Simulation summary

DFT (LDA) run on dipotassium hexafluorozirconate (K2ZrF6) [C2/c], (010) surface, film thickness 11.4 Å finished: EA = 1.7 eV
DFT-PBEsol run on lead mercury sulfide (Pb2HgS3) [C2/m], (001) surface, film thickness 12.0 Å finished: EA = 4.0 eV
HSEsol run on calcium difluoride (CaF2) [Fm-3m], (311) surface, film thickness 4.9 Å finished: EA = 1.0 eV
DFT (r2SCAN) run on copper indium disulfide (CuInS2) [R3m], (11-20) surface, film thickness 3.9 Å finished: EA = 3.8 eV; vs lab value: CuInS2 (chalcopyrite, I-42d): electron affinity = 4.04 eV
r2SCAN+rVV10 run on Al3As2Sb (100) surface [Pmn21], film thickness 12.4 Å finished: EA = 4.2 eV
r2SCAN+rVV10 run on UO3 [P212121], (100) surface, 10.4 Å film finished: EA = 5.3 eV
vdW-DF run on magnesium nickel fluoride (MgNi3F8) [R-3m], isolated sheet, 2-layer finished: EA = 5.8 eV
DFT-PBEsol run on rutile magnesium difluoride (101) surface, film thickness 12.8 Å finished: EA = 2.3 eV
MS0 run on CdSbP (100) surface [C2], film thickness 6.6 Å finished: EA = 4.3 eV
hybrid DFT (HSE06) run on yttrium scandium indium nitride (Y3Sc2InN6) [C2/m], (100) surface, film thickness 5.0 Å finished: EA = 2.9 eV
vdW-DF2 run on lanthanum palladium nickel antimonide (La2PdNiSb2) [P-6m2], (11-20) surface, film thickness 9.0 Å finished: EA = 3.9 eV
DFT (r2SCAN) run on MgCuAs, (11-20) film, about 8 Å thick (on the ordered crystal's own axes), with Zn for the outermost Mg finished: EA = 4.3 eV
r2SCAN-L run on Tl5Br4I (100) surface [C2/m], film thickness 13.5 Å finished: EA = 2.8 eV
DFT-PBEsol run on Ba2AuO2I (11-20) surface [R-3m], film thickness 8.7 Å finished: EA = 1.6 eV
DFT-PBEsol run on magnesium metavanadate (MgV2O6) [C2/c], (001) surface, film thickness 8.1 Å finished: EA = 5.4 eV
HISS run on CaZnAsH (11-20) surface [R-3m], film thickness 4.1 Å finished: EA = 2.3 eV
MS-PBEl run on Sn3PtS8 [P2/m], sheet, 2 layers finished: EA = 4.5 eV
r2SCAN+rVV10 run on Hf2TiS5Se [Cm], isolated sheet, 3-layer finished: EA = 5.6 eV
r2SCAN+rVV10 run on potassium zinc phosphide (KZnP) [P63/mmc], (11-20) surface, film thickness 8.1 Å finished: EA = 2.2 eV
r2SCAN+D3(BJ) run on cesium indium bismuth iodide (Cs2InBiI6) [R-3], (10-10) surface, film thickness 10.2 Å finished: EA = 4.0 eV
hybrid DFT (HSE06) run on MgZn2F6 [P-31m], (10-10) surface, 17.7 Å film finished: EA = 2.6 eV
hybrid DFT (HSE06) run on magnesium mercury zinc sulfide (Mg2HgZnS4) [I-42m], (100) surface, film thickness 11.3 Å finished: EA = 3.5 eV
hybrid DFT (HSE06) run on calcium hafnium oxide (CaHfO3) [R-3], (11-20) surface, film thickness 8.3 Å finished: EA = 1.8 eV
hybrid DFT (HSE06) run on strontium zinc oxide (Sr2ZnO3) [C2/c], (001) surface, film thickness 17.7 Å finished: EA = 1.8 eV
DFT-PBEsol run on gadolinium(III) sulfide (Gd2S3) [Pnma], (001) surface, film thickness 15.1 Å finished: EA = 3.6 eV
r2SCAN+SOC run on titanium telluride (Ti2Te3) [C2/m], (001) surface, film thickness 17.3 Å finished: EA = 4.4 eV
DFT (LDA) run on Hg5S2Te3 (100) surface [I-4m2], film thickness 6.7 Å (remark: doubtful: the cell's symmetry or starting geometry may have kept it from a lower structure) finished: EA = 5.0 eV
DFT (r2SCAN) run on In2AsSb (110) surface [Pmc21], film thickness 15.4 Å finished: EA = 4.2 eV
hybrid DFT (HSE06) run on rubidium lithium mercury fluoride (RbLiHgF6) [P312], (11-20) surface, film thickness 5.4 Å finished: EA = 7.2 eV
DFT-PBEsol run on lithium calcium cobalt hydride (LiCaCoH6) [F-43m], (110) surface, film thickness 9.4 Å finished: EA = 3.0 eV
rVV10 run on LuH2Br [R-3m], isolated sheet, 1 layer thick finished: EA = 3.3 eV
DFT (LDA) run on tysonite-type bismuth(III) fluoride (0001) surface, film thickness 10.7 Å finished: EA = 4.2 eV